## cyclo[CH2CHCHCHCHCH]* decomposition to C6H6* and adsorbed atomic hydrogen on the (100) surface of rhodium
harmonic transition-state theory on r²SCAN+rVV10//rev-vdW-DF2 results
remark: the same calculation in rev-vdW-DF2 missed its lab check on barriers; the saddle is mainly another motion than the bond's breaking
log10(k_f/s⁻¹) at 200 °C: 11.1
log10(k_f/s⁻¹) at 300 °C: 11.3
log10(k_f/s⁻¹) at 400 °C: 11.5
log10 of the reverse rate constant in s⁻¹ at 300 °C, per site at unit coverages: 1.7

## Al(N(CH3)2)Br_ads → Al(N(CH3)2)_ads + Br_ads on Al-terminated D023-ZrAl3(110)
harmonic transition-state theory on RPBE//rev-vdW-DF2 results
log10(k_f/s⁻¹) at 200 °C: 7.1
log10(k_f/s⁻¹) at 300 °C: 8.1
log10(k_f/s⁻¹) at 400 °C: 8.7
log10 of the reverse rate constant in s⁻¹ at 300 °C, per site at unit coverages: 11.0

## elementary step Ir(CH2CHCH2)3* → Ir(CH2CHCH2)2(CH2CHCH)* + H* on CH2CHCH2-covered Ir(111) with 1.9 preadsorbed CH2CHCH2 per nm², slab cell with a surface area of 1.61 nm²
harmonic transition-state theory on rev-vdW-DF2 results
remark: this method missed its lab check on clean surfaces' barriers; may be too fast, as any rise to the separated fragments isn't counted
log10(k_f/s⁻¹) at 200 °C: 6.4
log10(k_f/s⁻¹) at 300 °C: 7.8
log10(k_f/s⁻¹) at 400 °C: 8.7

## reaction Ru(Me-amd)2(CO)2* → Ru(Me-amd)2(CO)* + CO* on Ru(10-15) precovered with 5.9 CH3 per nm², 1.69 nm² cell, Me-amd: N,N'-dimethylacetamidinate
harmonic transition-state theory on r²SCAN+rVV10//rev-vdW-DF2 results
remark: the same calculation in rev-vdW-DF2 missed its lab check on clean surfaces' barriers; the layer rearranges into a higher form than its reference, and a lower one may exist; the saddle has no imaginary mode on a rigid slab; the search may have missed a lower arrangement of the layer; may be too fast, as any rise to the separated fragments isn't counted
log10(k_f/s⁻¹) at 200 °C: 7.2
log10(k_f/s⁻¹) at 300 °C: 8.2
log10(k_f/s⁻¹) at 400 °C: 8.9

## reaction Mo((CH3)3CN)2(N(CH3)2)2* → Mo(CH3C(CH2)(CH3)N)((CH3)3CN)(N(CH3)2)2* + H* on Mo(110) precovered with 4.6 CO per nm², slab cell with a surface area of 1.75 nm²
harmonic transition-state theory on r²SCAN+rVV10//rev-vdW-DF2 results
remark: the same calculation in rev-vdW-DF2 missed its lab check on clean surfaces' barriers; may be too fast, as any rise to the separated fragments isn't counted
log10(k_f/s⁻¹) at 200 °C: 6.8
log10(k_f/s⁻¹) at 300 °C: 7.8
log10(k_f/s⁻¹) at 400 °C: 8.6

## the reaction AlH2F* → AlHF* + H* on Al/Ru-terminated RuAl(110)
harmonic transition-state theory on rev-vdW-DF2 results
remark: this method missed its lab check on barriers
log10(k_f/s⁻¹) at 200 °C: 12.4
log10(k_f/s⁻¹) at 300 °C: 12.5
log10(k_f/s⁻¹) at 400 °C: 12.6
log10 γ at 300 °C, γ = reaction probability per gas-surface collision: 0.0

## splitting of surface-bound SiH3Cl into surface-bound SiH2Cl and H on the Ni/Si-terminated (111) face of NiSi already carrying 6.9 adsorbed chlorine atoms per square nanometer, slab cell with a surface area of 1.16 nm²
harmonic transition-state theory on RPBE//rev-vdW-DF2 results
remark: the reactant is unbound in this method, so this means little
log10(k_f/s⁻¹) at 200 °C: -0.9
log10(k_f/s⁻¹) at 300 °C: 1.2
log10(k_f/s⁻¹) at 400 °C: 2.7